{"compound": "alpha′-NaV2O5", "system": "on the r2SCAN+D4 structure", "method": "PBEsol+U", "remark": "on the structure from r²SCAN+D4, of the electrons alone, at long wavelengths", "refractive index": 2.91, "birefringence": 2.15}